r2SCAN gives the (001) surface of BaRh2P2 (I4/mmm) (another cut) a surface energy γ of 0.9 J/m2.

HSE06 predicts that Re4AgLi3O8F16 (Pmm2) has a computed band-gap energy of 2.1 eV.